Sc2S2Se in Immm, -1% uniaxial strain along [001] by M06 => computed smallest direct gap 3.208 eV
ordered HfS₁.₅Se₀.₅ in C2/m by r²SCAN+D3(BJ) => computed smallest direct gap 1.195 eV
PbB₂SiO₆ in R3̄ by GGA-PBEsol => computed smallest direct gap 4.709 eV
Mg4ZnS4Se in R3m by GGA-PBEsol => computed smallest direct gap 2.143 eV
CdCu₂SiSTe₂Se in Cm, [100], [010] shear strain component = +2.4% by GW (G₀W₀@HSE06) => computed smallest direct gap 1.282 eV
Zn₄Cd₂SeTe₅ in P3m1 by TPSS => computed smallest direct gap 0.504 eV
ZrSn₄S₅Se₅ in P3m1 by LDA => computed smallest direct gap 0.845 eV
GaIn₂AsSb₂ in P4̄m2, at 8 GPa by HISS => computed smallest direct gap 1.086 eV
ThLi₂K₂O₄ in C2/m, biaxial ε∥ = -0.75%, (001) plane by r²SCAN => computed smallest direct gap 3.909 eV
ordered Rb₀.₅K₁.₅NaP in P3m1 by HSE => computed smallest direct gap 0.914 eV
Sr3Bi2Se4Te2 in R-3m by r²SCAN+D4 => computed smallest direct gap 1.038 eV
tetragonal BaO2 in I4/mmm, +1.5% uniaxial strain along [110], other dimensions held by SCAN0 => computed smallest direct gap 4.772 eV
AlZnAsS in R3m, biaxial ε∥ = +1%, (101̄0) plane by HSE => computed smallest direct gap 2.142 eV
ordered AuAlS₀.₅Se₁.₅ in C2 by N12-SX => computed smallest direct gap 2.962 eV
calcium carbonate in C2/m by HISS+SOC => computed smallest direct gap 7.417 eV
SnPb₂MgTe₄ in C2/m by LDA => computed smallest direct gap 0.600 eV
ordered Hg₀.₂Zn₀.₈S₀.₈Te₀.₂ in R3m by r²SCAN => computed smallest direct gap 0.341 eV
GaAl2N2As in P21 by r²SCAN => computed smallest direct gap 2.757 eV
BiLi₂RbBr₃Cl₃ in P1, biaxial ε∥ = -0.5%, (100) plane by HISS => computed smallest direct gap 4.866 eV
Lu₂C₃N₆ in R3̄c, cell parameters taken from Sc₂C₃N₆ by r²SCAN => computed smallest direct gap 4.414 eV
lanthanum diselenide in Immm, biaxial ε∥ = +1.5%, (010) plane by HSE => computed smallest direct gap 2.047 eV, energy relative to the unstrained cell 3.348 meV/atom, mean in-plane stress, positive in tension 1.181 GPa
ordered MgSe₀.₂₅Te₀.₇₅ in Cmmm by HSE => computed smallest direct gap 1.065 eV
AgYO₂ in P6₃/mmc, at 12 GPa by GGA-PBEsol => computed smallest direct gap 2.963 eV
Cd₂BeO₃ in Imm2 by vdW-DF3-opt2 => computed smallest direct gap 0.417 eV